DFT results

* (101) surface of α-cristobalite SiO2 with 4.9 Q³ silanols/nm², band of the rock of CH3 bonded to C (mixed with the rock of CH2 bonded to C and O; the highest in wavenumber of 3 such; 3 modes per cell) at the reacting site after the step O-H* + Hf(OEt)4 → O-Hf(OEt)3* + EtOH, cell area 1.6 nm²: rev-vdW-DF2 (remark: not checked against measurements; the product may have lower forms) IR intensity per cell from the dynamic dipole normal to the surface 26 km/mol
* otherwise hydrogen-terminated Si(110) surface, band of the bend of SiH bonded to three Si (8 modes per cell) at the reacting site after the step GaCl3(g) → GaCl2* + Cl* (at two bonded surface atoms (bare Si and bare Si)), cell area 1.3 nm²: DFT (PBEsol) (remark: not checked against measurements; the product may have lower forms; rough, from few k-points) per-cell infrared absorption intensity summed over x and y in the surface plane 2100 km/mol
* clean Mo(110), band of the rock of CH3 bonded to three Mo (the higher in wavenumber of 2 such; one mode per cell) at the reacting site after the step AlMe2(OiPr) → AlMe(OiPr)* + Me*, cell area 1.1 nm²: DFT (PBEsol) (remark: not checked against measurements; the product may have lower forms) IR intensity per cell from the dynamic dipole normal to the surface 0.1 km/mol
* hydroxylated monoclinic HfO2(-111), with 2.3 terminal OH and 2.3 bridging OH per nm², band of the bend of OH bonded to two Hf (the higher in wavenumber of 2 such; 2 modes per cell) at the reacting site after the step O-H* + MoOCl4 → O-MoOCl3* + HCl, 1.3 nm² cell: DFT (PBEsol) (remark: not checked against measurements; other bonds also changed, which the equation doesn't show; the product may have lower forms; rough, from few k-points) per-cell infrared absorption intensity summed over x and y in the surface plane 210 km/mol
* amorphous Si3N4 with surface NH2 (4.3 nm⁻²) and NH (4.3 nm⁻²), band of the wag of NH2 bonded to Si (one mode per cell) at the reacting site before the step N-H* + SiMe3(NMe2) → N-SiMe3* + HNMe2, cell area 1.2 nm²: DFT (PBEsol) (remark: not checked against measurements; one small patch, and a learned potential made the glass; less sure, as it couples to atoms that were held) IR intensity per cell from the dynamic dipole normal to the surface 21 km/mol
* hydroxylated α-Al2O3(0001), with 15.3 bridging OH per nm², band of the Hf-O stretch of O bonded to two Al and Hf (mixed with the Al-O stretch of O bonded to two Al and Hf; one mode per cell) at the reacting site before the step O-H* + O-HfCl3* → (O)2HfCl2* + HCl (earlier: HfCl4 binds at O-H and loses Cl as HCl), 1.4 nm² cell: r²SCAN+rVV10 (remark: not checked against measurements) IR intensity per cell from the dynamic dipole normal to the surface 95 km/mol
* clean Ru(0001), band of the umbrella of CH3 bonded to Ru and Si (2 modes per cell) at the reacting site before the step Cl* + SiMe3* → SiMe3Cl (earlier: SiMe3Cl dissociates at its bond to Cl), cell area 1.0 nm²: r²SCAN+rVV10 (remark: not checked against measurements) IR intensity per cell from the dynamic dipole normal to the surface 2.2 km/mol
* amorphous InGaZnO4 with 6.9 OH per nm², band of the O-H stretch of OH bonded to Ga and In (one mode per cell) at the reacting site before the step O-SiH2(NEt2)* + H2O → O-SiH2(OH)* + HNEt2 (earlier: SiH2(NEt2)2 binds at O-H and loses NEt2 as HNEt2), 1.2 nm² cell: DFT (PBEsol) (remark: not checked against measurements; one small patch, and a learned potential made the glass; rough, from few k-points) per-cell infrared absorption intensity summed over x and y in the surface plane 18 km/mol
* iridium(111) carrying a quarter monolayer of oxygen in fcc hollows, (2×2), band of the skeletal bend at CH bonded to two C and Ru (mixed with the bend of CH bonded to two C and Ru; skeletal bend at Ru bonded to 10 C; the higher in wavenumber of 2 such; one mode per cell) at the reacting site after the step RuCp2 → C10H9Ru* + H* (RuCp2 dissociates at a C-H bond of a ring), cell area 1.0 nm²: DFT (PBEsol) (remark: not checked against measurements; the product may have lower forms) IR intensity per cell from the dynamic dipole normal to the surface 0.6 km/mol
* diamond (111) slab with every top-layer C capped by a single H, band of the C-H stretch of CH bonded to three C (the higher in wavenumber of 2 such; 3 modes per cell) at the reacting site after the step C-H* + Hf(NMe2)4 → C-Hf(NMe2)3* + HNMe2, cell area 0.9 nm²: DFT (PBEsol) (remark: not checked against measurements; the product may have lower forms) IR intensity per cell from the dynamic dipole normal to the surface 28 km/mol
* fluorinated wurtzite ZnO(0001), with 5.6 bridging F per nm², band of the symmetric Zn-F stretch of F bonded to three Zn (6 modes per cell), cell area 1.1 nm²: rev-vdW-DF2 (remark: not checked against measurements; the slab has an unscreened polarization field; less sure, as it couples to atoms that were held) IR intensity per cell from the dynamic dipole normal to the surface 84 km/mol
* H-passivated Ge(100)-2×1 surface made up of H–Ge–Ge–H dimers, band of the bend of GeH bonded to three Ge (4 modes per cell) at the reacting site before the step Ge-H* + HfCl4 → Ge-HfCl3* + HCl, cell area 1.3 nm²: r²SCAN+rVV10 (remark: not checked against measurements) IR intensity per cell from the dynamic dipole normal to the surface 0.6 km/mol